Simulation summary

According to r2SCAN+rVV10, the band of the O-H stretch of hydrogen-bonded OH bonded to Hf (one mode per cell) at the reacting site before the step O-Hf(C5H5)(NMe2)(OH)* + H2O → O-Hf(C5H5)(OH)2* + HNMe2 (earlier: HfCp(NMe2)3 binds at O-H and loses NMe2 as HNMe2, then H2O replaces the grafted group's NMe2 with OH, releasing HNMe2) on α-cristobalite SiO2(101) with 4.9 single silanols per nm² (1.6 nm² cell) (remark: such values missed their lab check in r2SCAN+rVV10) has a band position (harmonic approximation) of 3662 1/cm and a harmonic band position after H → D exchange of 2669 1/cm.